Simulation summary

When Sr2Al2O5 (Pbca) is calculated with r2SCAN, the cell volume per atom is 13.7 Å^3/atom.

We ran r²SCAN+rVV10 on a (0001)-oriented surface of Nb4CrSe8 (P63/mmc) and found that its work function φ is 4.44 eV.

We ran r2SCAN on ordered CaMg0.5Cd0.5AsCl (P3m1) and found that its formation energy from the elements is -1.59 eV atom⁻¹.

We ran DD-r²SCANH on PON (C2) and found that its calculated E_gap is 6.15 eV.

We ran r2SCAN on GaPdAg3O4 (P2/m) and found that its cell volume per atom is 13.5 Å^3/atom.

We ran r2SCAN on Mo3BN5 (P1) and found that its formation energy from the elements is -0.68 eV atom⁻¹.

When AuPtHo (P-62m) is calculated with r2SCAN, the modulus of elasticity in shear is 29 GPa and the Young's modulus is 82 GPa.

We ran r2SCAN on RuCu2O4 (P-1) and found that its formation energy from the elements is -0.75 eV atom⁻¹.

When GdB2C (Pmma) is calculated with r2SCAN, the magnetic moment is 0.00 μ_B/atom.

We ran derived from DFT (r²SCAN) on AlTaO4 (Pbcn) and found that its r²SCAN bandgap before the G₀W₀ correction is 3.90 eV.

We ran r²SCAN+U+rVV10 on TiPtSF6 (C2221) and found that its calculated smallest direct gap is 0.61 eV.

We ran SCAN on scandium carbodiimide (R-3c) and found that its formation energy from the elements is -0.88 eV atom⁻¹.

We ran r2SCAN on V2SrO4Se2 (C2/m) and found that its mass density is 4.26 g/cm^3, its decomposition energy (negative if stable) is 159 meV per atom and its E_coh is 5.21 eV atom⁻¹.

When VPd2Ge (P63/mmc) (double counting: fixed, bands: pbesol, kelvin: 600) is calculated with PBEsol+DMFT at 600 K with a fixed double counting, the proportion of states on the magnetic ions at the poorer edge of the DMFT band gap, defined as 0 if the gap is absent or set by a broad band is 0.00 %.

When ordered Cd0.2Zn0.8Te (P21) is calculated with r2SCAN, the magnetic moment is 0.00 μ_B/atom.

We ran HSE06 on In3Ir12TaB2 (P-4m2) and found that its calculated E_gap is 0.00 eV.